Simulation summary

Sn₃Se₄ [R3̄m, rhombohedral] by r2SCAN+rVV10 → calculated band gap 0.0 eV
HfBe5 [P6/mmm] by r2SCAN meta-GGA → formation energy -0.3 eV per atom